reaction RhCp(CO)2* → Rh(CO)2* + (Cp)* on Rh(111) precovered with 12.7 H per nm², slab area 1.57 × 10⁻¹⁴ cm² per cell
functional: rev-vdW-DF2
remark: DFT didn't follow the whole path
transition-state Rh–C bond length for the bond being broken: 2.33 Å
imaginary frequency of the transition state (magnitude, rigid slab): 154 cm⁻¹
transition-state net Bader charge of the adsorbate: 0.03 e
zero-point vibrational energy correction to the forward reaction barrier: -0.07 eV

Rh(CH2CHCH2)(CH2CHCH)* decomposition to Rh(CH2CHCH2)* + CH2CHCH* on an Si-terminated MnP-type RhSi(011) slab with axes labelled so that b < a < c
functional: rev-vdW-DF2
remark: the saddle has no imaginary mode on a rigid slab; the barrier may be too low, as DFT didn't follow the whole path
transition-state Rh–C bond length for the bond being broken: 3.22 Å
transition-state net Bader charge of the adsorbate: -2.12 e
zero-point vibrational energy correction to the forward reaction barrier: -0.04 eV

decomposition of adsorbed Rh(CH2CHCH2)(CO) to adsorbed Rh(CH2CHCH2) and adsorbed CO on Al/Rh-terminated RhAl(110)
functional: rev-vdW-DF2
transition-state Rh–C bond length for the bond being broken: 2.52 Å
imaginary frequency of the transition state (magnitude, rigid slab): 117 cm⁻¹
transition-state net Bader charge of the adsorbate: -1.27 e
zero-point vibrational energy correction to the forward reaction barrier: -0.05 eV